formula	space group	method	result
HfSc	Pmmn, #59	r²SCAN	ε$_{2}$ at 0.5 eV excluding the intraband (Drude) term 37; ε$_{2}$ at 0.75 eV excluding the intraband (Drude) term 32; ε$_{2}$ at 1 eV excluding the intraband (Drude) term 28; ε$_{2}$ at 1.25 eV excluding the intraband (Drude) term 25; ε$_{2}$ at 1.5 eV excluding the intraband (Drude) term 20; ε$_{2}$ at 2 eV excluding the intraband (Drude) term 20
Ti$_{5}$Al$_{2}$N$_{3}$	R$\bar{3}$m, #166	r²SCAN	ε$_{2}$ at 0.5 eV excluding the intraband (Drude) term 47; ε$_{2}$ at 0.75 eV excluding the intraband (Drude) term 38; ε$_{2}$ at 1 eV excluding the intraband (Drude) term 30; ε$_{2}$ at 1.25 eV excluding the intraband (Drude) term 33; ε$_{2}$ at 1.5 eV excluding the intraband (Drude) term 35; ε$_{2}$ at 2 eV excluding the intraband (Drude) term 19
BaMgAgGe2	I-4m2	r²SCAN	ε$_{2}$ at 3 eV excluding the intraband (Drude) term 13; ε$_{2}$ at 5 eV excluding the intraband (Drude) term 7.6
TaGe	Immm, #71	r²SCAN	ε$_{2}$ at 3 eV excluding the intraband (Drude) term 16; ε$_{2}$ at 5 eV excluding the intraband (Drude) term 9.4
Ag$_{5}$Hf	C2/m, #12	r²SCAN	ε$_{2}$ at 0.5 eV excluding the intraband (Drude) term 42; ε$_{2}$ at 0.75 eV excluding the intraband (Drude) term 35; ε$_{2}$ at 1 eV excluding the intraband (Drude) term 24; ε$_{2}$ at 1.25 eV excluding the intraband (Drude) term 19; ε$_{2}$ at 1.5 eV excluding the intraband (Drude) term 17; ε$_{2}$ at 2 eV excluding the intraband (Drude) term 12
TiHfB$_{3}$	Cmcm, #63	r²SCAN	ε$_{2}$ at 3 eV excluding the intraband (Drude) term 16; ε$_{2}$ at 5 eV excluding the intraband (Drude) term 9.0
InZr$_{4}$Ge$_{7}$	I$\bar{4}$m2, #119	r²SCAN	ε$_{2}$ at 3 eV excluding the intraband (Drude) term 20; ε$_{2}$ at 5 eV excluding the intraband (Drude) term 13
SnIn$_{2}$Mg	P4mm, #99	r²SCAN	ε$_{2}$ at 3 eV excluding the intraband (Drude) term 5.3; ε$_{2}$ at 5 eV excluding the intraband (Drude) term 1.4
Bi$_{2}$CdU	P4/mmm, #123	r2SCAN+rVV10	ε$_{2}$ at 0.5 eV excluding the intraband (Drude) term 105; ε$_{2}$ at 0.75 eV excluding the intraband (Drude) term 83; ε$_{2}$ at 1 eV excluding the intraband (Drude) term 57; ε$_{2}$ at 1.25 eV excluding the intraband (Drude) term 30; ε$_{2}$ at 1.5 eV excluding the intraband (Drude) term 20; ε$_{2}$ at 2 eV excluding the intraband (Drude) term 16
La4MgAg5	P4/mmm	r²SCAN	ε$_{2}$ at 3 eV excluding the intraband (Drude) term 7.1; ε$_{2}$ at 5 eV excluding the intraband (Drude) term 4.6
LaScTaIr₂	No. 119	r²SCAN	ε$_{2}$ at 0.5 eV excluding the intraband (Drude) term 76; ε$_{2}$ at 0.75 eV excluding the intraband (Drude) term 38; ε$_{2}$ at 1 eV excluding the intraband (Drude) term 28; ε$_{2}$ at 1.25 eV excluding the intraband (Drude) term 25; ε$_{2}$ at 1.5 eV excluding the intraband (Drude) term 24; ε$_{2}$ at 2 eV excluding the intraband (Drude) term 22
MnCrNbTi	F$\bar{4}$3m, #216	r²SCAN	ε$_{2}$ at 0.5 eV excluding the intraband (Drude) term 38; ε$_{2}$ at 0.75 eV excluding the intraband (Drude) term 16; ε$_{2}$ at 1 eV excluding the intraband (Drude) term 12; ε$_{2}$ at 1.25 eV excluding the intraband (Drude) term 15; ε$_{2}$ at 1.5 eV excluding the intraband (Drude) term 20; ε$_{2}$ at 2 eV excluding the intraband (Drude) term 29
HfNiPtGa	F-43m	r²SCAN	ε$_{2}$ at 3 eV excluding the intraband (Drude) term 13; ε$_{2}$ at 5 eV excluding the intraband (Drude) term 13
Ti$_{6}$ZrSb$_{6}$	P6/mmm, #191	r²SCAN	ε$_{2}$ at 3 eV excluding the intraband (Drude) term 15; ε$_{2}$ at 5 eV excluding the intraband (Drude) term 12
Sr2Pd4InSn3	P-4m2	r²SCAN	ε$_{2}$ at 0.5 eV excluding the intraband (Drude) term 71; ε$_{2}$ at 0.75 eV excluding the intraband (Drude) term 48; ε$_{2}$ at 1 eV excluding the intraband (Drude) term 30; ε$_{2}$ at 1.25 eV excluding the intraband (Drude) term 21; ε$_{2}$ at 1.5 eV excluding the intraband (Drude) term 18; ε$_{2}$ at 2 eV excluding the intraband (Drude) term 9.1
Sr3Zn4Sn4	Immm	r²SCAN	ε$_{2}$ at 3 eV excluding the intraband (Drude) term 15; ε$_{2}$ at 5 eV excluding the intraband (Drude) term 5.8